Calculated properties

With r²SCAN, we obtain for TiV2Pt6 (Immm) a modulus of rigidity of 104 GPa and an E-modulus of 273 GPa.
Calculations on Sc4As3Se (Pm-3m) with r²SCAN yield a modulus of rigidity of 64 GPa and an E-modulus of 156 GPa.
With r²SCAN, we obtain for CdIn2GeN4 (Cmc21) a modulus of rigidity of 62 GPa and an E-modulus of 162 GPa.
Calculations on C14 SrMg2 (P63/mmc) with r²SCAN yield a modulus of rigidity of 18 GPa and an E-modulus of 44 GPa.